Task: estimate the r²SCAN result for Sc5O in C2/c.
Answer: ratio of the second-greatest to the greatest of the three principal plasma energies 0.80, share of sunlight that a flat surface absorbs 48 %, transmittance of daylight through a film 10 nm thick 31 %, plasmonic quality −ε1/ε2 at 633 nm 0.00, reflectance at 633 nm 48 % and contrast of the reflectance between polarisations at 633 nm 2 points